{"compound": "SrTiO3 (perovskite, 8 f.u. cell, 4 Ba in place of Sr, 4 Zr in place of Ti)", "system": "one quasi-random cell, stress-free, space group P1, pseudocubic axes a ≤ b ≤ c", "method": "DFT (PBEsol)", "remark": "the same calculation in PBEsol on the r2SCAN+rVV10 structure missed its lab check", "ε∞ along a": 5.30, "high-frequency dielectric constant along b": 5.28, "optical dielectric constant along the c axis": 5.22}